Crystal; Method; Remark; ΔE_ads from the free atom (negative = exothermic) [eV]
single W adatom on a pseudomorphic W monolayer on Mo(110); RPBE; "the same calculation in r2SCAN+rVV10 missed its lab check on metal adatoms; the added element's arrangement is assumed"; -6.450
single Pt adatom on a pseudomorphic Pt monolayer on Ru(0001); r2SCAN+rVV10; "this method missed its lab check on metal adatoms; the added element's arrangement is assumed"; -4.214